Calculated properties

compound & space group & system & method & result \\
\hline
cinnabar-type HgSe & P3_121 & (10-10) surface, film thickness 13.5 Å & PBE & electron affinity 4.66 eV \\
ZrHfS3Se & Cm & two-dimensional (2D) nanosheet, 2 ML & HSE06@PBE & calculated smallest direct gap 1.666 eV \\
rock-salt ZrC & - & substitutional Hf impurity at the Zr site (Hf_{Zr}), 1 out of 16 & PBE & lattice constant a 4.699 Å; mean distance from the doped site to its 6 nearest neighbours 2.341 Å; change in volume per atom -0.173 % \\
SnGe3 & R3m & - & SevenNet-l3i5 (machine-learned potential) & formation energy 0.02 eV/atom \\
In2AgNiPd & P3m1 & - & SevenNet-0 (machine-learned potential) & volume 18.5 Å³/atom \\
SnGeSc2In2Se8 & C222 & - & PET-OMAD-S (machine-learned potential) & volume 24.2 Å³/atom \\
WTe2 & - & substitutional Sb impurity at the Te site (Sb_{Te}) in a sheet, with 12.5% antimony and +1% equibiaxial strain in the sheet plane & PBEsol & net spin moment of the cell 0.923 μB; largest spin moment on one atom 0.116 μB \\
PdCuSi3Ge & R3m & - & PET-OMat-S (machine-learned potential) & formation energy 0.00 eV/atom \\
AlGaO3 & R-3 & substitutional Sn impurity at the Ga site (Sn_{Ga}), 1 out of 8 & MACE-MPA-0 (machine-learned potential) & substitution energy 1.68 eV \\
AgAuNa6O4 & Cmmm & - & PBE & density 3.767 g/cm³; mean distance to the nearest neighbour 2.173 Å; lattice constant a 13.86 Å; lattice constant b 13.94 Å; lattice constant c 4.625 Å; mean distance from Ag to its 2 nearest neighbours 2.032 Å \\
InAlZnSe4 & I-4 & neutral vacancy on the Al sublattice (V_{Al}), 35-atom cell, chemical potentials of the pure elements & r2SCAN & formation energy 5.48 eV \\
SnSi5 & P3m1 & (11-20) surface, hydrogen-terminated film, 8.0 Å thick & LDA & ionization potential 4.76 eV \\